DFT results

rev-vdW-DF2 gives the reaction Ru(CH2CHCH2)2(cod)* → Ru(cyclo[CCH2CH2CHCHCH2CH2CH])(CH2CHCH2)2* + H* on Ru(0001) precovered with 7.5 NH per nm² (1.59 nm² cell, cod: 1,5-cyclooctadiene) (remark: this method missed its lab check on clean surfaces' barriers; the layer has a lower arrangement that the search missed) a transition-state energy relative to the adsorbed reactant of 1.28 eV and a transition-state energy relative to the gas-phase reactant of 0.47 eV.

RPBE//rev-vdW-DF2 gives the decomposition of surface-bound HCN to surface-bound CN and hydrogen adatom on Rh(100) a transition-state energy relative to the adsorbed reactant of 0.66 eV and a transition-state energy relative to the gas-phase reactant of -0.74 eV.

optB88-vdW//rev-vdW-DF2 gives Mo(PF3)6(ads) → Mo(PF3)5(ads) + PF3(ads) on I-covered Mo(110), initial I coverage 3.4 atoms nm⁻² (slab cell with a surface area of 1.75 nm²) (remark: the same calculation in rev-vdW-DF2 missed its lab check on clean surfaces' barriers; a ligand is bound by another atom than usual; the barrier may be too high, as the path starts above the reactants' lowest state; only an estimate, as no saddle converged) a transition-state energy relative to the adsorbed reactant of 1.83 eV.

rev-vdW-DF2 gives the reaction CoI2* → CoI* + I* on Co/Si-terminated CoSi2(110) (remark: this method missed its lab check; DFT didn't follow the whole path) a transition-state energy relative to the adsorbed reactant of 0.08 eV.

RPBE//rev-vdW-DF2 gives the formation of CH3CC* and H* from CH3CCH* on the Al/Ni-terminated NiAl(110) slab with Al(CH3) preadsorbed at a surface density of 5.3 nm⁻² (slab cell with a surface area of 0.94 nm²) (remark: the layer rearranges into a higher form than its reference, and a lower one may exist) a transition-state energy relative to the adsorbed reactant of 1.67 eV, an activation barrier for the back reaction starting from separately adsorbed products of 1.34 eV and a transition-state destabilisation relative to the clean surface, both energies referenced to the gas (positive = less stable) of 0.92 eV.

RPBE//rev-vdW-DF2 predicts that Ir(cyclo[CH2CH2CHCHCH2CHCHCH])(EtCp)(a) → Ir(EtCp)(a) + cyclo[CH2CH2CHCHCH2CHCHCH](a) on the Ir(100) facet (remark: an adsorbate's ring lies on the surface, and has nearly left its metal; DFT didn't follow the whole path) has a transition-state energy relative to the adsorbed reactant of 1.24 eV.

r2SCAN+rVV10//rev-vdW-DF2 predicts that CoH(PF3)4* dissociation to CoH(PF3)3* + PF3* on Si-precovered CoSi(100) (Co/Si termination, 14.1 Si adatoms nm⁻²) (slab cell with a surface area of 1.56 nm²) (remark: the same calculation in rev-vdW-DF2 missed its lab check on clean surfaces' barriers; the slab's lower magnetic state isn't used) has a transition-state energy relative to the adsorbed reactant of 1.44 eV and a transition-state energy relative to the gas-phase reactant of 0.74 eV.

r2SCAN+rVV10//rev-vdW-DF2 predicts that AlH(CH3)2* dissociation into AlH(CH3)* and CH3* on the Al/Ru-terminated RuAl(110) surface (remark: the same calculation in rev-vdW-DF2 missed its lab check; it probably has a faster way to split; the saddle is mainly another motion than the bond's breaking; the slab's lower magnetic state isn't used) has a transition-state energy relative to the adsorbed reactant of 0.07 eV and a transition-state energy relative to the gas-phase reactant of -3.13 eV.

RPBE//rev-vdW-DF2 predicts that the surface reaction CH3CH2CH2CH_ads → CH3CH2CH2C_ads + H_ads on tetragonal MoSi2(110) terminated by both Mo and Si atoms has a transition-state energy relative to the adsorbed reactant of 0.30 eV.

r2SCAN+rVV10//rev-vdW-DF2 gives dissociation of adsorbed SiH2Cl2 into adsorbed SiH2Cl and adsorbed Cl on Ni-terminated δ-Ni2Si(100), axes ordered b < a < c, at a PF3 precoverage of 2.9 nm⁻² (slab cell with a surface area of 1.05 nm²) (remark: the same calculation in rev-vdW-DF2 missed its lab check on clean surfaces' barriers; the layer rearranges into a higher form than its reference, and a lower one may exist; it may split as it lands; the barrier may be too low, as DFT didn't follow the whole path) a transition-state energy relative to the adsorbed reactant of 0.58 eV.

RPBE//rev-vdW-DF2 predicts that the elementary step CF3C(O)CHC(CF)O* → CF2C(O)CHC(CF)O* + F* on the Al/Cu-terminated θ-CuAl2(101) surface has a transition-state energy relative to the adsorbed reactant of 0.84 eV.

RPBE//rev-vdW-DF2 gives Ni(PF3)4* → Ni(PF3)3* + PF3* on CH3-precovered (3.9 nm⁻²) Ni/Si-terminated NiSi(111) (slab cell with a surface area of 1.54 nm²) (remark: the barrier may be too high, as the path starts above the reactants' lowest state; the reactant is unbound in this method, so this means little) a transition-state energy relative to the adsorbed reactant of 2.54 eV.

rev-vdW-DF2 gives the reaction Al(N(CH3)2)(Cp)* → Al(N(CH3)2)* + (Cp)* on Al-terminated Ni2Al3(10-11) (remark: this method missed its lab check) a transition-state energy relative to the adsorbed reactant of 0.64 eV.